Computed values

thermal ALD of NiSi₂ on Si-terminated NiSi₂(111) using Ni(acac)2 followed by Si₂Cl₆ and then H₂, doses: 10 Pa for 2 s then 100 Pa for 10 s then 100 Pa for 10 s, with 5 s purges, acac: acetylacetonate by a mean-field microkinetic model on optB88-vdW//rev-vdW-DF2 (worse than guessing on published processes) (remark: this model missed its lab check; the model has no sink for the precursor's carbon, so any that stays limits growth; some by-products' volatility is assumed; saturation is unsure, as dense layers rebuild the surface; no growth of NiSi2, with solid SiO2 favoured; that may be false, as this functional puts deposition too far uphill; not yet steady) -> net Ni loading per cycle at T = 100 °C 0.016 atoms/nm², net Si loading per cycle at T = 100 °C 0.00 atoms/nm²
thermal NiSi ALD with the precursor [Ni(tmeda)Cl₂] pulsed before the co-reactant SiH₂Cl₂ on the mixed Ni–Si termination of NiSi(111), doses: 10 Pa for 2 s then 100 Pa for 10 s, with 5 s purges, tmeda: tetramethylethylenediamine by a mean-field microkinetic model on r²SCAN+rVV10//rev-vdW-DF2 (worse than guessing on published processes) (remark: this model missed its lab check; growth from the precursor alone may be false; the model has no sink for the precursor's carbon, so any that stays limits growth; some by-products' volatility is assumed; the precursor may be bound too weakly, as this method favours another spin; no growth of NiSi; that may be false, as this functional puts deposition too far uphill) -> net Ni loading per cycle at T = 100 °C 0.00 atoms/nm², net Si loading per cycle at T = 100 °C 0.00 atoms/nm², net Ni loading per cycle at T = 200 °C 0.040 atoms/nm², net Si loading per cycle at T = 200 °C 0.020 atoms/nm²